Simulation summary

PtAl4Ga [P4/mmm] was studied in r²SCAN+rVV10, where its calculated bandgap equals 0.00 eV.